Simulation summary

optB86b-vdW run on tetragonal Ag2CdZrO4 (I-4, no. 82) (remark: doubtful: the gap is so narrow that the bands may be inverted) finished: mean electron effective mass = 0.45 m_e
HISS run on orthorhombic Ba2SnS4 (Ama2, no. 40) finished: mean electron effective mass = 0.48 m_e
PBEsol run on rhombohedral LuZnPO (R-3m, no. 166) finished: mean electron effective mass = 0.32 m_e
r2SCAN+D4 run on triclinic ordered CaBr3.5Cl0.5 (P1, no. 1) (remark: doubtful) finished: mean electron effective mass = 0.96 m_e